DFT results

Formula, Space group, Case, Theory, Remark, Result, lab value
rhombohedral divanadium trioxide, -, -, GGA-PBEsol, -, density of states within about 0.4 eV of the Fermi energy 0.518 states/eV per atom; near-EF spin polarization 23.12 %; largest on-site spin moment 1.018 μ_B, ordered moment 1.2 μB (for V)
SrAg2GaSn, I4mm, "neutral Sr vacancy, 25-atom cell", r²SCAN+SOC, -, density of states within about 0.4 eV of the Fermi energy 0.442 states/eV per atom, -
monoclinic Sc3ZrO, Cm, "neutral V(O) center (next to 5 Sc and 1 Zr), supercell of 30 atoms", vdW-DF, -, density of states within about 0.4 eV of the Fermi energy 1.170 states/eV per atom, -
GeSiC3, Cm, "neutral Ge vacancy (site 2 of 2), 50-atom cell", GGA-PBEsol, -, density of states within about 0.4 eV of the Fermi energy 0.139 states/eV per atom, -
tetragonal V7Pd, I4/mmm, "Pt(Pd) center, 1/4 substitution", SG4, -, density of states within about 0.4 eV of the Fermi energy 1.040 states/eV per atom, -
tetragonal Ti5Ru4Cu, P4/m, -, HSEsol, -, density of states within about 0.4 eV of the Fermi energy 0.429 states/eV per atom, -
tetragonal Pd4Ag5, I4/mmm, "Mg(Ag) center (next to 6 Ag and 6 Pd), 1/15 substitution", HSE, doubtful, density of states within about 0.4 eV of the Fermi energy 0.224 states/eV per atom, -
La6In2CO, Fm-3m, "Cl substituting for C, 1 in 4", r²SCAN+SOC, -, density of states within about 0.4 eV of the Fermi energy 0.536 states/eV per atom, -
cubic Ag3Te, Pm-3m, "Au(Ag) center, 1/24 substitution", MS-PBEl, -, density of states within about 0.4 eV of the Fermi energy 0.228 states/eV per atom, -
hexagonal V3Zn3Al, P63/m, -, BLYP, -, density of states within about 0.4 eV of the Fermi energy 0.685 states/eV per atom, -
hexagonal ScHfPd6, P63/mmc, "neutral V(Pd) center (site 1 of 2), supercell of 32 atoms", r²SCAN, -, density of states within about 0.4 eV of the Fermi energy 0.356 states/eV per atom, -
tetragonal Zr2PbO2, I4/mmm, "Hf(Zr) center, 10% Hf substitution", HSE, -, density of states within about 0.4 eV of the Fermi energy 0.349 states/eV per atom, -
orthorhombic NbPtPd4, Cmmm, -, HSE, -, density of states within about 0.4 eV of the Fermi energy 0.467 states/eV per atom, -
orthorhombic Ir6Zn3Al2Ga, Cmmm, -, r²SCAN, -, density of states within about 0.4 eV of the Fermi energy 0.250 states/eV per atom; Voigt–Reuss–Hill shear modulus 117.9 GPa; Hill-averaged Young's modulus 304.2 GPa; mixing enthalpy with respect to P4/mmm Ir2ZnAl and P4/mmm Ir2ZnGa 0.536 meV/atom; isotropic Poisson ratio (VRH) 0.290; polycrystalline longitudinal sound velocity 5.139 km/s, -
metallic silver (Ag), -, "Pb(Ag) center, 1/27 substitution", SOGGA, doubtful, density of states within about 0.4 eV of the Fermi energy 0.281 states/eV per atom, -
monoclinic Fe3Pd4Ni, C2/m, -, DFT-LDA, -, density of states within about 0.4 eV of the Fermi energy 0.900 states/eV per atom; near-EF spin polarization -58.89 %; largest on-site spin moment 3.034 μ_B, -
trigonal MgCu8In3, P3m1, "Ge(In) center (next to 12 Cu, 3 In and 1 Mg), 1/9 substitution", HSE, -, density of states within about 0.4 eV of the Fermi energy 0.185 states/eV per atom, -
tetragonal Sr2Pt3Ga4Sn, P-4m2, "K(Sr) center, 1/8 substitution", HSE12s, -, density of states within about 0.4 eV of the Fermi energy 0.396 states/eV per atom, -
orthorhombic ordered Sn0.5Ge0.5InP2, Fmm2, "neutral In(Sn) center, supercell of 32 atoms", HISS, -, density of states within about 0.4 eV of the Fermi energy 0.093 states/eV per atom, -
tetragonal Ba4PtPd2, I-42d, "neutral Pd(Pt) center, supercell of 28 atoms", HSEsol, -, density of states within about 0.4 eV of the Fermi energy 0.462 states/eV per atom, -
rhombohedral ordered Ta0.25Nb0.75W0.75Mo0.25, R3m, "neutral V(Nb) center (next to 3 Mo, 6 Nb, 1 Ta and 4 W), supercell of 32 atoms", HSE, -, density of states within about 0.4 eV of the Fermi energy 0.633 states/eV per atom, -
Bi2Te3-type indium sesquitelluride, -, "Ta(In) center, 25% Ta substitution", SCAN, -, density of states within about 0.4 eV of the Fermi energy 0.485 states/eV per atom, -
monoclinic Pt5NiGeSi2, Cm, "neutral V(Pt) center (11-fold site), supercell of 27 atoms", HSE12s, -, density of states within about 0.4 eV of the Fermi energy 0.172 states/eV per atom, -
orthorhombic Cu6Zn5Al, Cmmm, -, r²SCAN+rVV10, -, density of states within about 0.4 eV of the Fermi energy 0.221 states/eV per atom, -
orthorhombic CaAg2Si2, Fmmm, -, GGA-PBEsol, -, density of states within about 0.4 eV of the Fermi energy 0.289 states/eV per atom, -
tetragonal Sr2Ag4ZnSn3, P-4m2, "neutral V(Ag) center (site 3 of 3), supercell of 30 atoms", HSE, -, density of states within about 0.4 eV of the Fermi energy 0.384 states/eV per atom, -
trigonal CoPdAu2In, P3m1, "neutral In(Au) center (11-fold site), supercell of 30 atoms", HSE, -, density of states within about 0.4 eV of the Fermi energy 0.372 states/eV per atom; near-EF spin polarization -1.03 %; net spin magnetization integrated over the cell 0.154 μ_B; largest on-site spin moment 2.159 μ_B, -
Sr3Pd7Ag2, C2/m, "Au substituting for Ag, 1 in 6", r²SCAN+rVV10, -, density of states within about 0.4 eV of the Fermi energy 0.385 states/eV per atom, -
Heusler TiCo2Al, -, "W(Ti) center, 25% W substitution", MS-PBEl, -, density of states within about 0.4 eV of the Fermi energy 0.318 states/eV per atom; near-EF spin polarization 95.13 %; net spin magnetization integrated over the cell 6 μ_B; largest on-site spin moment 0.970 μ_B, -
tetragonal Mo6PtAl, P-4m2, "neutral V(Pt) center, supercell of 32 atoms", r²SCAN, -, density of states within about 0.4 eV of the Fermi energy 0.700 states/eV per atom, -
TaIr2Co, Ama2, -, HSE, -, density of states within about 0.4 eV of the Fermi energy 0.377 states/eV per atom, -
tetragonal Mg3AgCu2, P4/mmm, -, r²SCAN+SOC, -, density of states within about 0.4 eV of the Fermi energy 0.288 states/eV per atom, -